Calculated properties

1. CH3C* → CH3* + C* on Ru(0001): RPBE//rev-vdW-DF2 (remark: not checked against measurements) reaction energy with each species adsorbed separately 0.54 eV
2. reaction Mo(CH3C(CH2)(CH3)N)((CH3)3CN)(N(CH3)2)2* → Mo((CH3)3CN)(N(CH3)2)2* + CH3C(CH2)(CH3)N* on Mo(110): optB88-vdW//rev-vdW-DF2 (remark: this method puts whole depositions too far uphill) reaction energy with each species adsorbed separately -1.57 eV
3. amorphous SiO2 with 4.1 OH per nm², reaction O-H* + Hf(OiPr)4 → O-Hf(OiPr)3* + iPrOH (Hf(OiPr)4 = tetraisopropoxohafnium) at a full inhibitor layer of (dimethylamino)trimethylsilane (bound by SiMe3(NMe2) + H* → SiC3H9* + C2H7N; 2.8 per nm²), less one molecule per cell,, 1.45 nm² cell: HSE06-D3(BJ)//r²SCAN+rVV10 (remark: not checked against measurements; one patch of a glass that a learned potential made; the slab has a lower form) E(adsorbed products) − E(separated reactants) -1.42 eV, overall reaction energy, separated reactants to separated products -0.46 eV
4. AlCl2(ads) → AlCl(ads) + Cl(ads) on Al-terminated θ-phase CuAl2(001): rev-vdW-DF2 (remark: this method puts whole depositions too far uphill) reaction energy with each species adsorbed separately 0.21 eV
5. bare W(110), reaction Mo(CO)6 → Mo(CO)5* + CO* at a full inhibitor layer of benzotriazole (bound by benzotriazole → C6H5N3*; 2.0 per nm²), less one molecule per cell,, 1.48 nm² cell: r²SCAN+rVV10 (remark: not checked against measurements; other bonds change too) E(adsorbed products) − E(separated reactants) -5.67 eV
6. CNH2(ads) → CNH(ads) + H(ads) on Ni-terminated δ-Ni2Si(100) (axes b < a < c): optB88-vdW//rev-vdW-DF2 (remark: not checked against measurements) reaction energy with each species adsorbed separately -0.23 eV
7. F-transfer step from adsorbed Al(CH3)3F to the Rh(111) surface, Al(CH3)3F* → Al(CH3)3* + F*: RPBE//rev-vdW-DF2 (remark: this method puts whole depositions too far uphill; a bond is so stretched that an adsorbate may be little more than its pieces; a pose with a barely broken bond is lower) reaction energy with each species adsorbed separately 0.60 eV
8. amorphous Si3N4, surface groups: 4.3 NH2/nm² + 4.3 NH/nm², reaction N-H* + Ru(dmpd)2 → N-Ru(dmpd)* + Hdmpd (Ru(dmpd)2 = bis(2,4-dimethylpentadienyl)ruthenium), lateral cell area: 1.16 nm²: optB88-vdW//r²SCAN+rVV10 (remark: not checked against measurements; its edge-sharing tetrahedra may be unusually reactive; one patch of a glass that a learned potential made; the slab has a lower form) E(adsorbed products) − E(separated reactants) -0.46 eV, overall reaction energy, separated reactants to separated products 1.06 eV, ΔE, separated reactants → separated products, annealed surface 0.92 eV, by-product desorption energy 1.52 eV
9. bare monoclinic HfO2(-111), etch step SF6(g) → 3 F (each on 1 Hf) + SF3 (near the surface, with no covalent bond to it), where the SF3 is held as a cation (SF6 breaking its S-F bond), 1.31 nm² cell: rev-vdW-DF2//r²SCAN+rVV10 (remark: not checked against measurements; its electronic state is in doubt; the path was followed in a higher electronic state) energy change from the separated reactants to the product -0.69 eV
10. reaction Al(CH3CH(CH2)CH3)2(acac)* → Al(CH3CH(CH2)CH3)(acac)* + CH3CH(CH2)CH3* on Al-terminated RuAl(100), acac: acetylacetonate: rev-vdW-DF2 (remark: this method puts whole depositions too far uphill) reaction energy with each species adsorbed separately -0.13 eV
11. reaction SiI* → I* + Si* on Si-terminated TiSi(210) (axes b < c < a): RPBE//rev-vdW-DF2 (remark: not checked against measurements) reaction energy with each species adsorbed separately -0.18 eV